First-principles data

* AlCl3 adsorbed on α-cristobalite SiO2(101) with 4.9 F per nm², coverage 0.61 per nm², intact: r²SCAN+rVV10 (remark: not checked against measurements; counts from the monomer, though the vapour can be largely dimers) energy of adsorption, negative when adsorption is favorable -0.73 eV
* TiCpCl3 adsorbed on N/Ti-terminated TiN(100): rev-vdW-DF2 (remark: this method missed its lab check) E_ad (negative = bound) -1.91 eV, formation energy taking Ti(s), CH4(g), HCl(g) and H2(g) as the reference states -0.77 eV
* cyclo[CH(SiCl3)CHCHCHCH] adsorbed on Si-terminated C54-TiSi2(111): RPBE//rev-vdW-DF2 (remark: the same calculation in rev-vdW-DF2 missed its lab check) E_ad (negative = bound) 0.42 eV, formation energy w.r.t. HCl(g) + SiH4(g) + CH4(g) + H2(g) 4.94 eV
* CF3COOH on clean α-Al2O3(0001), coverage 0.73 per nm², intact: RPBE-D3//r²SCAN+rVV10 (remark: not checked against measurements; at best metastable, as a reacted form is lower in r2SCAN+rVV10; a bond of the surface opens) energy of adsorption, negative when adsorption is favorable -0.81 eV